Calculated properties

Compound, Symmetry, System, Theory, Remark, Result
aqueous Si-O hydrolysis of low-k OSG (cluster model Si(CH3)2F-OSiH3), -, "3 further explicit waters, in pure water, associative path", DLPNO-CCSD(T)/CBS//B3LYP-D4 plus ωB97M-V/SMD solvation, this method missed its lab check, "Gibbs energy of the reactant complex relative to the separated reactants (25 °C) 28.8 kJ/mol; Gibbs energy of the first transition state relative to the separated reactants (Si-O forms and 2 H transfers, 25 °C) 121.1 kJ/mol; Gibbs energy of the intermediate relative to the separated reactants (adduct, 25 °C) 105.1 kJ/mol; Gibbs energy of the product complex relative to the separated reactants (25 °C) 34.2 kJ/mol"
SiO2/4H-SiC(1-100), -, Si atom (bonded to 4 O at 1.60 to 1.64 Å; 4.0 Å into the amorphous SiO2 from the interface) in a stack, HSE06 ΔSCF, atoms' shifts narrowly missed their lab check; one small model of the interface; the frozen core made Si's shifts 12% too large in test molecules; includes this model's interface dipole, core-level Si 2p binding-energy shift (relative to the mean line inside the 4H-SiC) 2.64 eV
Al3Sc, Pm-3m, "free-standing 1.3 nm thick (110) film, 9 atomic layers, both faces Al-terminated", PBEsol on rescaled r2SCAN geometries, -, density of states at the Fermi level 0.437 states/(eV atom)
SiH(OH2) + H⁺ + 2e⁻ channel in the electron ionization of gas-phase SiH2(OH2), -, -, PBE0-D3(BJ)//ωB97X-D3(BJ), not checked against measurements, thermochemical threshold energy at 0 K 16.77 eV
amorphous Al2O3 with 7.2 OH per nm², -, "reaction CH3S* + H* → MeSH at a full inhibitor layer of methanethiol (bound by MeSH + OH* → CH3S* + H2O; 4.5 per nm²), 1.11 nm² cell", r2SCAN+rVV10, this method missed its lab check on layers' densities and losses; one patch of a glass that a learned potential made; the slab has a lower form, reaction energy (to the adsorbed products) 0.78 eV; reaction energy (to the separated products) 1.87 eV; desorption energy of the gaseous product 1.09 eV
gas-phase dissociation GeCp2⁺ (in loosely held pieces) → GeCp⁺ + Cp, -, -, ωB97M-V//ωB97X-D3(BJ), not checked against measurements, dissociation energy at 0 K 0.52 eV
wurtzite-type Al0.67Sc0.33N(0001) capacitor with Ti-terminated TiN(111) electrodes at zero bias, -, "8 cation planes thick, ordered alloy with zigzag chains of the rarer cation, rock-salt TiN strained to fit the film, single domain, with 1/3 N added for each outermost cation at its top interface, polarized away from the top interface", r2SCAN+rVV10, "not checked against measurements; the electrode is strained by up to 5.6%; an interface reacted; carriers spilled into the film in r2SCAN+rVV10, so barriers and fields reflect a pinned band edge, not the interface", shift of the top interface's electron barrier from the stoichiometric interface's -1.12 eV
β-Si3N4(0001) with a NH2 coverage of 6.0 nm⁻² and a NH coverage of 6.0 nm⁻², -, "etch step (*N)2(*NH)Si(NH2) + H2O(g) → (*N)2Si(NH2)(OH)···*NH2 (H2O adding across the Si-N back bond (to *NH)), 1.50 nm² cell", r2SCAN+rVV10, -, Si-O distance at the transition state (a bond that the reaction forms) 2.03 Å; N-H distance at the transition state (a bond that the reaction forms) 1.20 Å; O-H distance at the transition state (a bond that the reaction breaks) 1.24 Å; lower bound on the transition state's imaginary frequency 852 cm-1
aqueous deprotonation reaction [Au(NH3)(H2O)]⁺ → [Au(NH3)(OH)] + H⁺, -, -, PBE0-D3(BJ)/SMD//B3LYP-D4 with no outer waters and a literature proton hydration energy, the same calculation in ωB97M-V/SMD missed its lab check; the method's mean absolute error on like measurements is 4.1 log units, pKa at 25 °C 5.0
"(0001) surface of ruthenium, initially bare, with 5.3 hydrogen atoms added per square nanometer", -, "recoil ejection of H from the surface, kick along the outward normal to the H atom, which has 3 H-Ru bonds to the surface and is outermost, 0.76 nm² cell at 0 K", r2SCAN+rVV10 on r2SCAN geometries, the same calculation in r2SCAN missed its lab check on differences between elements' cohesive energies, frozen-atom removal energy (to take neutral H far away with every atom frozen) 2.99 eV
amorphous ternary oxide containing indium and zinc in a mole ratio of 5 to 1, -, "O atom (bonded to 2 In and 1 Zn at 1.92 to 2.07 Å), defect-free, quenched sample 1", HSE06 on r2SCAN geometries, "such values missed their lab check; a learned potential made the glass; the sign means little, as η is near 1", quadrupole coupling C_Q of ¹⁷O 4.92 MHz
"freestanding HfO2 membrane with (001) faces and 6 cation layers, derived from the polar oIII polymorph (Pca2_1)", -, "polar axis c, at +3% biaxial strain, with 1 × (OH⁻ added on the positive face and H⁺ added on the negative face) per 28 Å² cell", r2SCAN on r2SCAN+rVV10 geometries, not checked against measurements; sensitive to the arrangement of H, vacuum level at the polarization's positive face minus that at its negative face 0.53 eV